Simulation summary

[PBE0-D3(BJ)] the gas-phase reaction TaF2Cl3 → TaFCl3 + F: Ta-F bond length to the leaving ligand in the reactant = 1.872 Å, total bond order to the leaving ligand (Wiberg-Mayer analysis) = 0.82, relaxed force constant of the breaking bond = 439 N/m, total Bader charge of the departing ligand in the reactant complex = -0.67 e, electronic dissociation energy to unrelaxed fragments = 620 kJ mol⁻¹
[PBE0-D3(BJ)] gas-phase reaction TaF4(NMe2) → TaF3(NMe2) + F: Ta-F bond length to the leaving ligand in the reactant = 1.881 Å, total bond order to the leaving ligand (Wiberg-Mayer analysis) = 0.79, relaxed force constant of the breaking bond = 421 N/m, total Bader charge of the departing ligand in the reactant complex = -0.69 e, electronic dissociation energy to unrelaxed fragments = 666 kJ mol⁻¹